[hybrid DFT (HSE06)] W vacancy in a stack of amorphous HfO2 between W(110) electrodes with 6.2 more O per nm², in the electrode's outer plane at interface 1, at a site bonded to 2 O + 6 W, 8.8×10¹³ per cm² (remark: one site in one model; includes a wider rearrangement of the stack; only its sign was checked against measurements): ΔΦB,n (> 0 when the effective work function increases) = -0.08 eV
[hybrid DFT (HSE06)] interstitial F in a stack of monoclinic HfO2(010) between TiN(001) electrodes with 7.5 more O per nm², 0.6 Å from the electrode's outer plane at interface 1, 9.4×10¹³ per cm² (remark: one site in one model; includes a wider rearrangement of the stack; only its sign was checked against measurements): ΔΦB,n (> 0 when the effective work function increases) = 0.20 eV
[LAK] C on O's site in a stack of amorphous HfO2 and amorphous SiO2 between TiN(001) electrodes with 1.7 more O per nm², 2.1 Å from the electrode's outer plane at interface 1 (with the amorphous HfO2), at a site bonded to 2 Hf + 1 Ti, 8.6×10¹³ per cm² (remark: one site in one model; includes a wider rearrangement of the stack; only its sign was checked against measurements): ΔΦB,n (> 0 when the effective work function increases) = 0.00 eV
[LAK] substitutional N at the O site in an amorphous Al2O3 stack between TiN(001) electrodes with 5.2 extra O/nm², 1.9 Å from the electrode's outer plane at interface 1, at a site bonded to 2 Al + 1 Ti, 8.6×10¹³ per cm² (remark: one site in one model; only its sign was checked against measurements): ΔΦB,n (> 0 when the effective work function increases) = 0.04 eV
[DFT (PBEsol)] Al_Zr in an MIM capacitor (orthorhombic Hf0.5Zr0.5O2 insulator, TiN(111) electrodes), 2.8 Å from the electrode's outer plane at interface 1, at a site bonded to 6 O, 6.3×10¹³ per cm² (remark: one site in one model; the oxide holds a little charge at the Fermi level; only its sign was checked against measurements): ΔΦB,n (> 0 when the effective work function increases) = 0.06 eV
[DFT (r2SCAN)] titanium on zirconium's site in a stack of monoclinic ZrO2(010) sandwiched between TiN(001) electrodes with 5.5 more oxygen atoms per nm², 3.1 Å from the electrode's outer plane at interface 1, in the monoclinic ZrO2, at a site bonded to 7 O, 9.2×10¹³ per cm² (remark: one site in one model; another form of the defect shifts it differently; only its sign was checked against measurements): ΔΦB,n (> 0 when the effective work function increases) = -0.05 eV
[DFT (r2SCAN)] O vacancy in a stack of orthorhombic Hf0.5Zr0.5O2 between W(001) electrodes with 6.0 more O per nm², 2.1 Å from the electrode's outer plane at interface 1, at a site bonded to 1 W + 2 Zr, 7.5×10¹³ per cm² (remark: one site in one model; only its sign was checked against measurements): ΔΦB,n (> 0 when the effective work function increases) = -0.17 eV
[DFT (PBEsol)] aluminum on tantalum's site in a stack of monoclinic HfO2(001) sandwiched between TaN(001) electrodes, in the electrode's outer plane at interface 1, at a site bonded to 4 N + 1 O, 7.5×10¹³ per cm² (remark: one site in one model; includes a wider rearrangement of the stack; another form of the defect shifts it differently; only its sign was checked against measurements): ΔΦB,n (> 0 when the effective work function increases) = -0.10 eV
[hybrid DFT (HSE06)] Cl_i in the Mo(110)/a-SiO2/Mo(110) stack with 1.8 excess O per nm², 1.9 Å from the electrode's outer plane at interface 1, 8.9×10¹³ per cm² (remark: one site in one model; only its sign was checked against measurements): ΔΦB,n (> 0 when the effective work function increases) = 0.03 eV
[LAK] substitutional F at the O site in an amorphous HfO2 stack between Ti3AlC(001) electrodes, 1.8 Å from the electrode's outer plane at interface 1, at a site bonded to 1 Al + 2 Hf, 7.2×10¹³ per cm² (remark: one site in one model; includes a wider rearrangement of the stack; only its sign was checked against measurements): ΔΦB,n (> 0 when the effective work function increases) = -0.06 eV
[DFT (r2SCAN)] W-site Al in the W(110)/a-Al2O3/W(110) junction enriched in O by 6.2 atoms/nm², in the electrode's outer plane at interface 1, at a site bonded to 2 O + 6 W, 8.8×10¹³ per cm² (remark: one site in one model; includes a wider rearrangement of the stack; another form of the defect shifts it differently; only its sign was checked against measurements): ΔΦB,n (> 0 when the effective work function increases) = 0.66 eV
[hybrid DFT (HSE06)] substitutional H at the O site in an amorphous SiO2 stack between TiN(001) electrodes with 1.7 extra O/nm², 2.0 Å from the electrode's outer plane at interface 1, at a site bonded to 2 Si + 1 Ti, 8.6×10¹³ per cm² (remark: one site in one model; another form of the defect shifts it differently; only its sign was checked against measurements): ΔΦB,n (> 0 when the effective work function increases) = 0.15 eV
[DFT (r2SCAN)] La on Mo's site in a stack of amorphous Al2O3 between Mo(110) electrodes, 0.8 Å from the electrode's outer plane at interface 1, at a site bonded to 3 Al + 10 Mo, 8.9×10¹³ per cm² (remark: one site in one model; includes a wider rearrangement of the stack; only its sign was checked against measurements): ΔΦB,n (> 0 when the effective work function increases) = -0.44 eV
[DFT (r2SCAN)] interstitial F in a heterostructure of monoclinic HfO2(001) between TaC(001) electrodes, 2.3 Å from the electrode's outer plane at interface 1, 7.5×10¹³ per cm² (remark: one site in one model; only its sign was checked against measurements): ΔΦB,n (> 0 when the effective work function increases) = 0.18 eV
[DFT (PBEsol)] interstitial O in a stack of amorphous HfO2 between Ru(0001) electrodes, 1.5 Å from the electrode's outer plane at interface 2, 10.5×10¹³ per cm² (remark: one site in one model; only its sign was checked against measurements): ΔΦB,n (> 0 when the effective work function increases) = 0.05 eV
[DFT (PBEsol)] substitutional F at the O site in an amorphous Al2O3 stack between TaN(001) electrodes, 2.0 Å from the electrode's outer plane at interface 1, at a site bonded to 2 Al + 1 Ta, 8.0×10¹³ per cm² (remark: one site in one model; only its sign was checked against measurements): ΔΦB,n (> 0 when the effective work function increases) = -0.20 eV